Formula  Space group  Functional  Volume [Å³/atom]
Pt2 S5 Ta1 Te1  Cm  r²SCAN+D3(BJ)  20.6
As1 N1 Sr2 Zn1  P2_1/m  r2SCAN  22.7